Calculated properties

formula & system & method & remark & result \\
\hline
clean a-Al2O3 slab & surface Al atom (bonded to 3 O, and to Cl of the adsorbate; 0.2 Å below the adsorbate-free surface's top heavy atom) beside reacted TiCl4 (split into Cl3Ti (on Al and O) and Cl (on Al)), coverage 0.90 × 10¹⁴ cm⁻² & PBEsol ΔSCF on r2SCAN+rVV10 geometries & its lab check passed, but had no case like this; one small patch, and a learned potential made the glass; its calibration, in a metal, may not carry over; other products may be lower & binding energy E_b of the aluminum 2p3/2 level with respect to the vacuum level of the surface without adsorbates (calibrated to one measured line) 80.20 eV \\
SiO2 (amorphous, 4.1 surface OH per nm²) & Al atom (in C4H10AlO; bonded to O and C, and to O of the surface) of reacted AlMe2(OiPr) (split into C4H10AlO (on O) and CH3 (on Si)), coverage 0.69 × 10¹⁴ cm⁻² & HSE06 ΔSCF on r2SCAN+rVV10 geometries & its lab check passed, but had no case like this; one small patch, and a learned potential made the glass; the surface is metastable, as it has a lower form; its calibration, in a metal, may not carry over; other products may be lower & binding energy E_b of the aluminum 2p3/2 level with respect to the vacuum level of the surface without adsorbates (calibrated to one measured line) 80.31 eV \\
bare RuAl(110) & surface Al atom (bonded to 6 Ru and 4 Al, and to Cl of the adsorbate; level with the adsorbate-free surface's top heavy atom) beside reacted AlMe2Cl (split into C2H6Al (on Ru) and Cl (on Al and Ru)), coverage 1.00 per nm² & PBEsol ΔSCF on r2SCAN+rVV10 geometries & its lab check passed, but had no case like this; its calibration, in a metal, may not carry over; other products may be lower & Al 2p3/2 BE (vs. E_F, one-point calibration to experiment) 72.43 eV \\
clean (110)-oriented NiAl surface & surface Al atom (bonded to 6 Ni and 4 Al, and to O and C of the adsorbate; 0.1 Å above the adsorbate-free surface's top heavy atom) beside reacted Cr(CO)6 (split into C5CrO5 (on Al and Ni) and CO (on Ni)), coverage 1.08 × 10¹⁴ cm⁻² & PBEsol ΔSCF on r2SCAN+rVV10 geometries & its lab check passed, but had no case like this; its calibration, in a metal, may not carry over; other products may be lower & Al 2p3/2 BE (vs. E_F, one-point calibration to experiment) 72.99 eV \\